1. RBBF in R3̄c: r2SCAN formation energy per atom -3.04 eV per atom